When Cu2Al2SeS3 (No. 5) is calculated with DD-RSH-CAM with spin-orbit coupling, the calculated VBM–CBM gap is 3.60 eV. We ran r²SCAN on Ta3MnFe8(10-14) (No. 160) and found that its γ_surf is 2.87 J m-2. When Ca(SeCN)2(100) (No. 15) is calculated with DD-RSH-CAM, as a correction to r2SCAN, the DD-RSH-CAM ionization potential is 7.45 eV and the DD-RSH-CAM electron affinity is 2.16 eV. When K2SnSe3 (No. 14) is calculated with HSE, the calculated VBM–CBM gap is 2.54 eV. When AgAl3As2Se2 (No. 5) is calculated with HSE, the calculated Eg^dir is 1.89 eV, the calculated Eg (with SOC) is 1.77 eV, the calculated density is 4.35 g/cm³ and the ΔE vs. competing phases is 72 meV/atom. When PdSnSe2(121) (No. 31) is calculated with RPBE, the γ_surf is 0.22 J m-2. We ran HSE06, as a correction to r2SCAN+rVV10 on wolframite nickel tungstate(010) and found that its ionization energy I from DFT-HSE06 is 7.45 eV and its HSE06 electron affinity of the most stable surface is 3.53 eV. When tungsten phosphide (No. 187) is calculated with r²SCAN, the total magnetic moment per atom is 0.00 μB/atom.